According to GGA-PBE, Cr4Mo3WN8 (space group P-3m1) (remark: doubtful: the cell and its end members may not have kept one structure) has a mixing enthalpy with respect to P-3m1 CrMoN<sub>2</sub> and P-3m1 CrWN<sub>2</sub> of -2.073 meV per atom.